Relaxed structures from a DFT study of a free-standing 1.22 nm thick (100) film of PtAl (P213); 10 atomic layers, both faces Al/Pt-terminated and cut 0.92 Å above the next Al/Pt layer, with 4.2 N atoms/nm² adsorbed in an ordered layer on the top face

They can include metastable forms, forms that only their symmetry keeps from distorting, and reference structures, such as a clean host or a free molecule. Many lattices were held, and may come from another functional.

A film (10 Al, 1 N and 10 Pt atoms), relaxed in PBEsol:
21
Lattice="4.8774 0 0 0 4.8774 0 0 0 25.7" pbc="T T F"
Al 0.807 1.745 7.676
Pt 1.695 4.128 7.724
Al 4.142 4.087 8.355
Pt 3.249 1.648 8.478
Al 1.729 3.171 10.025
Pt 0.764 0.752 10.061
Al 3.22 0.757 10.89
Pt 4.163 3.207 10.883
Al 0.791 1.695 12.436
Pt 1.737 4.112 12.438
Pt 3.231 1.692 13.325
Al 4.169 4.113 13.313
Pt 0.799 0.743 14.819
Al 1.759 3.197 14.921
Al 3.233 0.712 15.71
Pt 4.211 3.21 15.774
Al 0.758 1.571 17.268
Pt 1.733 4.054 17.461
Pt 3.222 1.599 18.028
Al 4.335 3.828 18.319
N 3.003 4.835 19.072

A film (10 Al, 1 N and 10 Pt atoms), relaxed in PBEsol:
21
Lattice="4.8774 0 0 0 4.8774 0 0 0 25.7" pbc="T T F"
Al 0.747 1.708 7.679
Pt 1.635 4.093 7.73
Al 4.081 4.047 8.359
Pt 3.189 1.61 8.481
Al 1.655 3.129 10.025
Pt 0.69 0.714 10.068
Al 3.142 0.716 10.891
Pt 4.084 3.169 10.895
Al 0.708 1.649 12.443
Pt 1.641 4.069 12.439
Pt 3.15 1.648 13.326
Al 4.079 4.082 13.317
Pt 0.731 0.71 14.842
Al 1.668 3.162 14.887
Al 3.149 0.666 15.714
Pt 4.124 3.179 15.752
Al 0.656 1.597 17.263
Pt 1.682 4.033 17.425
Pt 3.059 1.595 18.022
Al 4.28 4.353 18.269
N 2.973 3.299 18.964

A film (10 Al, 1 N and 10 Pt atoms), relaxed in PBEsol:
21
Lattice="4.8774 0 0 0 4.8774 0 0 0 25.7" pbc="T T F"
Al 0.798 1.697 7.665
Pt 1.689 4.073 7.724
Al 4.136 4.03 8.362
Pt 3.241 1.595 8.459
Pt 0.767 0.707 10.044
Al 1.737 3.117 10.021
Al 3.223 0.704 10.876
Pt 4.168 3.151 10.905
Al 0.784 1.618 12.444
Pt 1.718 4.072 12.433
Pt 3.219 1.608 13.341
Al 4.162 4.077 13.313
Al 1.701 3.12 14.798
Pt 0.752 0.703 14.93
Pt 4.174 3.122 15.68
Al 3.186 0.71 15.791
Pt 1.708 3.904 17.131
Al 0.818 1.512 17.517
Pt 3.16 1.769 18.13
Al 4.124 4.004 18.132
N 4.702 0.683 18.87

A film (10 Al, 1 N and 10 Pt atoms), relaxed in r2SCAN:
21
Lattice="4.8774 0 0 0 4.8774 0 0 0 25.7" pbc="T T F"
Al 0.799 1.687 7.657
Pt 1.681 4.057 7.695
Pt 3.247 1.59 8.442
Al 4.135 4.03 8.358
Pt 0.777 0.717 10.041
Al 1.739 3.125 10.005
Al 3.225 0.712 10.873
Pt 4.163 3.161 10.896
Al 0.782 1.623 12.443
Pt 1.711 4.071 12.434
Pt 3.222 1.609 13.343
Al 4.16 4.083 13.313
Al 1.701 3.131 14.803
Pt 0.758 0.716 14.945
Pt 4.17 3.134 15.679
Al 3.185 0.719 15.804
Pt 1.703 3.9 17.147
Al 0.815 1.519 17.533
Al 4.102 3.993 18.137
Pt 3.16 1.757 18.161
N 4.735 0.643 18.859

A film (10 Al, 1 N and 10 Pt atoms), relaxed in PBEsol:
21
Lattice="4.8774 0 0 0 4.8774 0 0 0 25.7" pbc="T T F"
Al 0.784 1.754 7.631
Pt 1.674 4.136 7.679
Al 4.122 4.096 8.32
Pt 3.227 1.658 8.43
Pt 0.746 0.767 10.014
Al 1.712 3.185 9.982
Al 3.2 0.774 10.849
Pt 4.143 3.225 10.85
Al 0.767 1.71 12.389
Pt 1.708 4.132 12.398
Pt 3.201 1.708 13.278
Al 4.147 4.143 13.276
Pt 0.737 0.807 14.768
Al 1.705 3.212 14.835
Al 3.227 0.758 15.684
Pt 4.179 3.18 15.69
Pt 1.697 4.274 17.13
Al 0.877 1.781 17.541
Pt 3.246 1.54 18.061
Al 4.114 4.166 18.13
N 4.755 2.628 18.889

A film (10 Al, 1 N and 10 Pt atoms), relaxed in r2SCAN:
21
Lattice="4.8774 0 0 0 4.8774 0 0 0 25.7" pbc="T T F"
Al 0.786 1.75 7.619
Pt 1.669 4.125 7.644
Al 4.123 4.102 8.314
Pt 3.234 1.66 8.407
Pt 0.761 0.781 10.004
Al 1.719 3.197 9.963
Al 3.206 0.785 10.844
Pt 4.144 3.238 10.838
Al 0.766 1.71 12.388
Pt 1.701 4.129 12.397
Pt 3.201 1.701 13.277
Al 4.143 4.142 13.279
Pt 0.731 0.816 14.777
Al 1.697 3.216 14.835
Al 3.216 0.764 15.706
Pt 4.166 3.187 15.691
Pt 1.692 4.264 17.141
Al 0.88 1.765 17.57
Pt 3.25 1.516 18.099
Al 4.103 4.149 18.141
N 4.782 2.64 18.894
